DFT results

According to PBEsol, a (110) slab of tetra-auricupride (CuAu) (4.0 Å film) has a mean nearest-neighbour (NN) spacing of 2.613 Å, a height difference between the highest and lowest nuclei in the film of 2.108 Å and a shortest interatomic distance d_min of 2.613 Å.
According to r²SCAN, the point defect Al_Si (6-fold site) in ReNbSi (space group No. 157) (1 in 9) has a density of electronic states g(E) within roughly 0.4 eV on either side of the Fermi level of 0.499 states/eV per atom.
At the PBEsol level, Si7C (space group P-43m) shows a density of 2.512 g/cc, a mean nearest-neighbour (NN) spacing of 2.124 Å, an a-axis length of 5.167 Å, a mean bond length at the Si site for 4-fold coordination of 2.280 Å and a mean bond length at the C site for 4-fold coordination of 2.004 Å.
At the PBEsol level, the point defect Cd_In in InSc2N3 (space group No. 164) (1 in 8) (remark: doubtful) shows a substitutional energy of 1.54 eV.
According to PBEsol, a (001) slab of TiGeSi (space group No. 15) (10.9 Å film) (remark: doubtful: it includes the strain energy of another functional's geometry) has an E_surf of 1.95 J/m².
At the PBEsol level, InGaMgO4 (space group R3m) shows a cell volume per atom of 11.7 A^3/atom.
At the PBE+D3(BJ) level, a sheet of InGaSSe (space group R3m) (1 layer) shows a mean nearest-neighbour (NN) spacing of 2.509 Å, a vertical distance between the top and bottom atoms of 5.023 Å and an a-axis length of 3.816 Å.
According to r²SCAN, the point defect Bi_Sn (site 2 of 2) in Sn2PbO3 (space group No. 11) (1 in 8) (remark: doubtful: it includes the strain energy of another functional's geometry) has a substitutional energy of 1.60 eV.